Calculations on Cu2HgAl2S5 [P1] (Cm atomic arrangement with 37% mixed pairs) with r²SCAN (remark: doubtful: it includes the strain energy of another functional's geometry) yield an E − E(Cm order, 68% unlike pairs) of 103.4 meV/atom.